one HF molecule on defect-free suspended single-layer InSe by RPBE-D3(0) on r2SCAN+rVV10 geometries (remark: r2SCAN+rVV10 missed its lab check on the few such cases measured; bonds of the sheet break open; the molecule splits and forms again on the way; partly strain, at r2SCAN+rVV10's lattice constant) -> energy of the penetration transition state with respect to the free gas 1.69 eV, diffusion barrier through the sheet, starting from the physisorption site 1.83 eV
SiH2Cl2* ⟶ SiH2Cl* + Cl* on a 9.2 nm⁻² Cl-precovered, Si-terminated TaSi2(10-12) surface, in-plane cell area 1.53 nm² by RPBE//rev-vdW-DF2 (remark: not checked against measurements; the surface itself rearranges; the layer rearranges into a lower form than its reference; it may split as it lands; the layer rearranges into a higher form than its reference, and a lower one may exist; an adsorbed state may be short-lived; the layer has a lower arrangement that the search missed; may include a further rebuilding of the surface; the layer is metastable) -> reaction energy for separately adsorbed reactants and products 2.59 eV
O vacancy near the amorphous La2O3/amorphous SiO2 interface, 1.8 Å into the amorphous La2O3 from interface 1, total charge 0, reaction: the O vacancy + H2 → 2 H on its cations by r2SCAN+rVV10 (remark: one path at one site in one model; the top is that of the reactants' approach, before the bond breaks; the products have a lower arrangement; a lower spin state wasn't relaxed; not checked against measurements) -> barrier height for the reverse reaction 2.40 eV
trigonal Pt2Al3 (P-3m1, trigonal), O interstitial defect (O_i), displacing one Pt atom from its lattice site by RPBE + defect scattering theory (remark: not checked against measurements; less reliable, as a host atom has left its site; spin-orbit coupling would change it) -> orientationally averaged specific residual resistivity (dilute limit) 34.3 μΩ cm per at.%
c-indium(III) oxide, vanadium replacing In, charge +1, spin 1/2, on the In site with 6 O at a mean 2.19 Å, about C2 symmetry, nucleus: In with 6 O at 2.17 to 2.27 Å, 3.78 Å from the atom with the most spin, mean of 2 alike by PBEsol on HSE06 geometries -> indium-115 quadrupole coupling constant eQV_zz/h 157 MHz, N↑ − N↓ in the atom's Voronoi cell 0.001 electrons
F_i defect in amorphous In-Ga-Zn oxide, cation ratio In:Ga:Zn = 2:2:1, site where it relaxes to a fluoride ion in charge state -1, F coordinated to two In atoms at 2.18 and 2.32 Å, EF at the CBM, relative to ½F2 by HISS (remark: a learned potential made the glass; not checked against measurements; one site in one model) -> energy required to form the defect in charge state -1 -3.90 eV
reaction Ni(tmeda)* → Ni* + tmeda* on Ni/Si-terminated NiSi(010) (axes b < a < c), tmeda: tetramethylethylenediamine by harmonic transition-state theory on optB88-vdW//rev-vdW-DF2 (remark: the same calculation in rev-vdW-DF2 missed its lab check on barriers) -> log10(k1/s⁻¹), forward step, T = 200 °C 6.6, log10(k1/s⁻¹), forward step, T = 300 °C 7.8, log10(k1/s⁻¹), forward step, T = 400 °C 8.7, log10 of the reverse reaction rate per site in s⁻¹ at unit coverages and 300 °C 10.9
amorphous InGaO_x (In/Ga = 1/5), In atom (bonded to 5 O and 1 H; to 5 O without the defect; 2.01 Å from the defect) at an O vacancy holding one H (charge -1; as H on metal; the missing O was bonded to 1 In and 2 Ga; nearest metals Ga at 1.6 Å, In at 1.7 Å, Ga at 2.2 Å, Ga at 3.3 Å and In at 3.4 Å) by r2SCAN (remark: such values missed their lab check, which had only other elements; a learned potential made the glass; metals trap two of the electrons, and in HSE06 such forms are almost never as stable as charge +1; includes a lasting rearrangement of the glass) -> ¹¹⁵In quadrupolar coupling constant C_Q 62 MHz, ηQ 0.43
Ta2AlC (P63/mmc), N migration by the interstitial mechanism by r2SCAN (remark: not checked against measurements) -> migration barrier for 3D diffusion without ZPE correction 6.51 eV, activation barrier for 3D migration including zero-point vibrational energy 6.49 eV
clean (100) face of germanium with p(2×2)-ordered buckled dimers, band of the Hf-N stretch of N bonded to two C and Hf (one mode per cell) at the reacting site after the step Hf(NEtMe)4 → Hf(NEtMe)3* + NEtMe*, in-plane cell area of 1.3 nm² by PBEsol (remark: not checked against measurements; another conformer than in r2SCAN+rVV10; the product may have lower forms) -> surface-normal component of the infrared intensity per cell 4.4 km/mol
MnCl2 (10-14) surface, reaction MnBr* + Cl* + HBr(g) → MnBr2* + HCl(g) at a top Mn atom (originally bonded to 5 Cl), surface area of 1.58 nm² per cell by ωB97M-V//r2SCAN+rVV10 (remark: not checked against measurements) -> ligand uptake energy (negative = exothermic) -0.11 eV
Ge at the Rh(111)/TiN(111) coincidence interface with N-terminated TiN, areal solute density 1/1.00 nm⁻², commensurate 16:13 surface cells, θ = 13.9°, ε(TiN) = -0.4%, -0.4% by PBEsol (remark: not checked against measurements; an idealized interface, with no sites tried inside the TiN) -> minimum segregation energy over all sites, relative to a substitutional site in bulk Rh (negative if bound) -0.18 eV
α-aluminum oxide, Zn-Ca pair (Zn_Al–Ca_Al), charge -1, spin 1/2, about C1 symmetry, nucleus: Zn with 5 O at 1.90 to 2.25 Å, part of the defect, 2.33 Å from the atom with the most spin by DD-PBE0 on HSE06 geometries (remark: the isotropic part lacks core polarization) -> ⁶⁷Zn Fermi contact parameter a -18.9 MHz, b(⁶⁷Zn) (hyperfine convention A∥ = a + 2b) -1.60 MHz
amorphous In-Ga oxide (In:Ga = 1:2), Ga atom (neighbours O at 1.81, 1.86 and 1.88 Å; H at 1.58 Å; nearest metal Ga at 2.90 Å; 1.58 Å from the defect) at an O vacancy holding one H (charge 0; as H on metal; the missing O was bonded to 1 In and 2 Ga; nearest metals Ga at 1.7 Å, In at 2.1 Å, Ga at 2.4 Å, In at 3.0 Å and Ga at 3.6 Å) by HSE06 on r2SCAN geometries (remark: not checked against measurements; a learned potential made the glass; it may ionize in a larger cell; this method's Ga and In couplings were 30 to 70% too small in two measured radicals; the isotropic part lacks core polarization; this form is never the stable one in HSE06) -> ⁶⁹Ga Fermi-contact hyperfine constant 125 MHz, principal ⁶⁹Ga hyperfine coupling constant of smallest magnitude 114 MHz, intermediate-magnitude principal value of the ⁶⁹Ga hyperfine tensor 115 MHz, ⁶⁹Ga hyperfine tensor eigenvalue of greatest magnitude 145 MHz
reaction Ru(tmm)(CO)* → Ru(tmm)* + CO* on Al/Ru-terminated RuAl(110), tmm: trimethylenemethane by r2SCAN+rVV10//rev-vdW-DF2 (remark: the same calculation in rev-vdW-DF2 missed its lab check; the slab's lower magnetic state isn't used) -> Ea from the adsorbed reactant 0.21 eV
cubic cadmium telluride, Na-Cl pair (Na_Cd–Cl_Te), charge 0, atom: Na with 1 Cl at 2.69 Å and 3 Te at 3.03 to 3.04 Å, part of the defect by r2SCAN ΔSCF (remark: such values missed their lab check, which had only other elements) -> Na 1s core-level shift with respect to Na_Cd in the -1 charge state 1.09 eV, Na 1s initial-state CLS vs. Na_Cd (q = -1) 0.82 eV, final-state contribution to the Na 1s core-level shift relative to Na on the Cd site in charge state -1 0.27 eV